Calculated properties

At the ωB97X-D3(BJ) level, the transition state of the gas-phase ligand exchange Ir(acac)(CO)2 + GeH4 → IrH(CO)2 + GeH3OC(CH3)(CHC(CH3)(O)) (singlet path; acac: acetylacetonate) shows a Ir-O distance (breaking bond) of 2.10 Å, a Ir-O Mayer bond order (breaking bond) of 0.37, a Ge-H distance (breaking bond) of 1.81 Å, a Ge-H Mayer bond order (breaking bond) of 0.40, a Ir-H distance (forming bond) of 1.71 Å and a Ir-H Mayer bond order (forming bond) of 0.48. At the ωB97X-D3(BJ) level, the transition state of the gas-phase ligand exchange Ir(acac)(cod) + BCl3 → Ir(cod)Cl + BCl2OC(CH3)(CHC(CH3)(O)) (singlet path, step 1 of 2; acac: acetylacetonate, cod: 1,5-cyclooctadiene) shows a Ir-O distance (bond that the reaction breaks) of 2.09 Å, a Ir-O Mayer bond order (bond that the reaction breaks) of 0.69, a B-Cl distance (bond that the reaction breaks) of 1.76 Å, a B-Cl Mayer bond order (bond that the reaction breaks) of 1.24, a Ir-Cl distance (bond that the reaction forms) of 3.25 Å and a Ir-Cl Mayer bond order (bond that the reaction forms) of 0.07.